DFT results

| Compound | Case | Theory | Remark | Result |
|---|---|---|---|---|
| the transition state in the aqueous cleavage of the In-O bond of In(OH)2(H2O)-OZn(OH)(H2O)2 (a cluster model of an oxide of In, Ga, Zn or Sn, such as IGZO or ITO) by water | 3 further explicit waters, in pure water, hydrolysis; at this point: In-O breaks | ωB97M-V/SMD//B3LYP-D4 | - | Wiberg bond order between the central In and the leaving O 0.10; IAO partial charge of the central In 1.57 e; q_IAO(leaving O) -1.06 e |
| methyl-terminated OSG (SiCOH) with Me/Si = 1.0 (Si22C22O33H66 cell) | reaction Si-CH3 + HF → Si-F + CH4 of one molecule with one Si-CH3 bond, product state for one representative 1.84 Å Si–C bond, attacked Si initially coordinated by 3 O and 1 C, leaving C by 3 H and 1 Si at 109°, 111° and 113° to that bond | r2SCAN+rVV10 | the glass is a bond-switching model | distance between the attacked Si and the F of the molecule 1.59 Å |